First-principles data

rocksalt PoSr by HSE06 -> longitudinal sound velocity v_l (polycrystalline) 3.019 km/s, polycrystalline transverse sound velocity 1.760 km/s, Debye temperature from elastic constants 169.8 K
Mg2Ge2PSb2As [C2] by PBEsol -> longitudinal sound velocity v_l (polycrystalline) 4.318 km/s, polycrystalline transverse sound velocity 2.252 km/s, Debye temperature from elastic constants 250.6 K
CoNi3Pd3 [#44] by PBEsol -> longitudinal sound velocity v_l (polycrystalline) 5.530 km/s, polycrystalline transverse sound velocity 2.813 km/s, Debye temperature from elastic constants 406.1 K
cubic BaF2 [Fm-3m] by PBEsol -> longitudinal sound velocity v_l (polycrystalline) 4.373 km/s, polycrystalline transverse sound velocity 2.266 km/s, Debye temperature from elastic constants 281.8 K; vs experiment: longitudinal speed of sound 4.35 km/s (fluorite, polycrystal), transverse speed of sound 2.28 km/s (fluorite, polycrystal), Debye temperature 283 K (cubic)